First-principles data

With r2SCAN+U ΔSCF, scaled to measurement, we obtain for cubic erbium aluminum garnet (Er₃Al₅O₁₂) in No. 230 an estimated energy of the first Ce³⁺ 4f–5d absorption band of 2.70 eV.